formula; space group; case; theory; density of states within about 0.2 eV of the Fermi level [states/eV per atom]
tetragonal ScZn5Zr2 (100); I4/mmm; 8.9 Å thick layer; GGA-PBEsol; 0.770